LaSiTe3 (P21/c, monoclinic) (temperature: 60) was studied in Boltzmann equation in r²SCAN, where its average lattice thermal conductivity at 60 K from the Boltzmann transport equation with r2SCAN equals 4.16 W m⁻¹ K⁻¹, its minimum over directions of the lattice thermal conductivity κl at 60 K from r2SCAN Boltzmann transport equals 3.51 W m⁻¹ K⁻¹, its anisotropy factor κ_lat(max)/κ_lat(min) at T = 60 K from the BTE with the r2SCAN meta-GGA equals 1.39, its average relative linewidth ⟨Γ/ω⟩ at 60 K from the r2SCAN phonon Boltzmann equation equals 0.37 % and its Wigner coherence term as a fraction of the total lattice thermal conductivity at 60 K (r2SCAN, Boltzmann transport) equals 1.26 %.